First-principles data

At the r2SCAN + one-dimensional multiphonon theory with HSE06 coupling level, a pair made of an oxygen vacancy defect and a calcium dopant on a gallium site in beta-Ga2O3 (3 Ga around the O site (mean 1.91 Å) and 6 O around the Ga site (mean 2.00 Å), M = 1 μ_B for charge 0, 0 μ_B for charge -1, charge -1 in its metastable form) (remark: one charge is never the lowest (negative U); near or past the s-wave limit, so it only shows fast capture; such values missed their lab check badly, and real capture can be far faster) shows a σn(T = 300 K) for direct multiphonon capture of an electron at a defect of charge 0 of 7.6e-14 cm². According to PBEsol on rescaled r2SCAN geometries, carbon trapped by the phosphorus vacancy in MoP (P-6m2, hexagonal) (remark: not checked against measurements) has a log10 of the vacancy concentration per host atom required to trap 50% of the C at 100 °C of -63.5, a log10 of the vacancy concentration per host atom required to trap 50% of the C at 400 °C of -35.5 and a log10 of the vacancy concentration per host atom required to trap 50% of the C at 800 °C of -22.5. At the optB86b-vdW on r2SCAN geometries level, vacancy-mediated migration of germanium in Ru2Al3 (I4/mmm, tetragonal) (Al-site substitutional–vacancy pair, vacancy also on the Al site) (remark: not checked against measurements; an upper bound; activation energies built on it missed their lab check) shows an activation energy for migration within the (001) plane of 0.89 eV, an upper limit on the migration energy for diffusion in all three dimensions of 3.22 eV and a peak energy of the highest impurity–vacancy exchange step, measured from the most strongly bound impurity–vacancy pair of 0.85 eV. According to DFT-HSE06, a pair made of a silicon-on-hafnium antisite defect and a lanthanum dopant on a hafnium site in zircon-type HfSiO4 (charge -2, spin 1/2, about C1 symmetry, nucleus: Hf with 8 O at 2.00 to 2.36 Å, 3.94 Å from the atom with the most spin) (remark: the isotropic part lacks core polarization) has a smallest-magnitude principal value of the ¹⁷⁷Hf hyperfine tensor of -1.39 MHz, a ¹⁷⁷Hf A-tensor eigenvalue of intermediate magnitude of -1.51 MHz and a largest-magnitude principal value of the ¹⁷⁷Hf hyperfine tensor of -1.68 MHz.